DFT results

diamond cubic Si (space group Fd-3m), complex of a substitutional Ge impurity and an interstitial C atom, spin magnetic moments of 1 and 0 μB in charge states +1 and 0, respectively by HISS (remark: this method missed its lab check) -> transition level above valence band (+1/0) 0.51 eV, transition level below conduction band (+1/0) 0.91 eV
Al4Sb3As (space group P-43m), Re on Al's site, an ordered alloy by DFT-HSE06 (remark: spin-orbit coupling matters here, and is left out; less sure for a partly filled d or f shell) -> transition level above valence band (+1/0) 0.35 eV, transition level below conduction band (+1/0) 1.07 eV, transition level above valence band (0/-1) 1.21 eV, transition level below conduction band (0/-1) 0.22 eV
wurtzite AlN (space group P6_3mc), complex of a Zn-on-Al substitution and an interstitial H atom, spin magnetic moments of 1 and 0 μB in charge states -1 and -2, respectively by DD-r2SCAN (remark: one charge is never the lowest (negative U); the pair isn't bound at some charges) -> transition level above valence band (-1/-2) 3.36 eV, transition level below conduction band (-1/-2) 3.29 eV
cubic In2O3, complex of a Sn-on-In substitution and the In vacancy, In sites with 6 O ligands, mean bond length 2.18 Å, and 6 O ligands, mean bond length 2.19 Å, net spin moment 1 μB when the charge is -1 and 0 μB when it is -2, metastable geometry at charge -2 by HISS (remark: one charge is never the lowest (negative U); this method missed its lab check) -> transition level above valence band (-1/-2) 2.13 eV, transition level below conduction band (-1/-2) 1.42 eV
rhombohedral Bi2Te3 (space group R-3m), interstitial N by DD-RSH-CAM (remark: a lower state may be missing; spin-orbit coupling matters here, and is left out; this method missed its lab check) -> transition level above valence band (0/-1) 0.01 eV, transition level below conduction band (0/-1) 0.68 eV
wurtzite GaN (space group P63mc), Ge on Ga's site next to a vacancy of N, net spin 0 μB at charge +2 and 1 μB at charge +1, in a metastable form at charge +1 by DFT-r2SCAN (remark: the pair isn't bound at some charges; this method missed its lab check) -> transition level above valence band (+2/+1) 1.59 eV, transition level below conduction band (+2/+1) 0.77 eV
hexagonal La2O3, complex of an Y-on-La substitution and an Y-on-La substitution, lowest-energy structure taken separately for each charge by DD-r2SCAN (remark: its two charges lie on unlike sites or axes; not checked against measurements) -> transition level above valence band (0/-1) 5.72 eV, pressure coefficient of the transition level's height above the valence band (0/-1) 15 meV/GPa, pressure coefficient of the transition level's depth below the conduction band (0/-1) -12 meV/GPa
Al7BN8 (space group Cm), Pd-on-Al substitution, alloy with ordered site occupancy, 4b crystallographic site with 4 adjacent nitrogen atoms, 1.90 Å away on average by DFT-HSE06 (remark: less sure for a partly filled d or f shell; the host's gap may be too narrow) -> transition level above valence band (-1/-2) 2.98 eV, transition level below conduction band (-1/-2) 2.07 eV, transition level above valence band (-2/-3) 3.62 eV, transition level below conduction band (-2/-3) 1.42 eV